Q: What does HSE06 hybrid DFT give for RhNi2AgAl4 (P4/mmm)?
A: The density of states within about 0.2 eV of the Fermi energy is 0.318 states/eV per atom.